DFT results

Calculations on the (110) surface of Mg2SbI [I-42d] with r²SCAN+rVV10 yield a surface energy of 0.42 J/m2.
Calculations on tetragonal Al2 Bi1 O5 [P4/mmm, #123] with r²SCAN+rVV10 yield a density of 5.68 g/cm³, an energy above competing phases of 282 meV/atom, a cohesive energy of 5.30 eV/atom and a states at Fermi level of 0.28 per eV per atom.